PBE0-D3(BJ)//ωB97X-D3(BJ) run on gaseous SnCl3(OSiMe3), name: trichloro(trimethylsiloxo)tin (remark: not checked against measurements) finished: vertical ionization energy = 10.08 eV, first adiabatic ionization energy = 9.18 eV, E(neutral) − E(anion) with both at the neutral equilibrium geometry = 1.00 eV, adiabatic electron affinity Eea = 2.31 eV, anion vertical detachment energy = 3.62 eV
B2GP-PLYP-D3(BJ)//ωB97X-D3(BJ) run on gaseous Ni(CO)3(NCMe), name: (acetonitrile)tricarbonylnickel (remark: not checked against measurements; the double hybrid and the other functionals disagree) finished: vertical ionization energy = 9.29 eV, first adiabatic ionization energy = 8.96 eV
PBE0-D3(BJ)//ωB97X-D3(BJ) run on gaseous MoOCl(OH), name: chloro(hydroxo)oxomolybdenum (remark: not checked against measurements) finished: vertical ionization energy = 9.00 eV, first adiabatic ionization energy = 8.63 eV, E(neutral) − E(anion) with both at the neutral equilibrium geometry = 1.31 eV, adiabatic electron affinity Eea = 1.51 eV, anion vertical detachment energy = 1.67 eV
ωB97M-V//ωB97X-D3(BJ) run on gaseous [LiBr]2, name: lithium bromide dimer (remark: not checked against measurements) finished: vertical ionization energy = 9.97 eV, first adiabatic ionization energy = 8.90 eV, E(neutral) − E(anion) with both at the neutral equilibrium geometry = 0.02 eV, adiabatic EA (anion rearranges during geometry optimization) = 0.09 eV, VDE of the rearranged anion = 1.30 eV